Formula	Space group	Case	Theory	Remark	ΔE_sub [eV]
Li2IrGa intermetallic	No. 216	Si-for-Ga substitution, 1 of 8 replaced	PET-OMAD-S (machine-learned potential)	-	-0.73
ordered AlP0.5As0.5	No. 160	Ge-for-Al substitution (next to 3 As and 1 P), biaxially strained by +0.5% in the (0001) plane ({111} in cubic notation), substituted fraction 1/14	DFT (PBEsol)	-	1.72
TaNbO5	Pm	Zr substituting for Ta, 1 in 4	PET-OMAD-S (machine-learned potential)	-	0.56
WSnS2Se2	No. 156	Mo-for-W substitution, 1 of 4 replaced	PET-OMAD-S (machine-learned potential)	doubtful: it includes the strain energy of another functional's geometry	-0.32
Al3PSb2	No. 119	Ge-for-P substitution, 1 of 5 replaced	DFT (PBEsol)	-	1.44
CsCl-type CaHg	-	Al-for-Hg substitution, 1 of 16 replaced	DFT (r2SCAN)	-	0.86
SnPtS4	P-3m1	As substituting for S (next to 3 Pt), 1 in 16	PET-OMat-S+D3(BJ) (machine-learned potential)	-	0.82
ordered HgSe0.75Te0.25	No. 156	Bi-for-Hg substitution (site 1 of 4), 1 of 16 replaced	r2SCAN+D3(BJ)	doubtful: it includes the strain energy of another functional's geometry	0.83